Computed values

thallium indium oxide (TlInO2) in Ima2 | MACE-MPA-0 (machine-learned potential) | bulk elastic modulus: 37 GPa
yttrium osmium nickel germanide (Y2OsNiGe4) in Amm2 | DFT-r2SCAN | bulk elastic modulus: 111 GPa
V-Cr-Pt compound VCrPt6 in P-6m2 | DFT-PBEsol | bulk elastic modulus: 267 GPa
zirconium cobalt nickel silicide (Zr2Co3NiSi4) in P-4m2 | DFT (LDA) | bulk elastic modulus: 207 GPa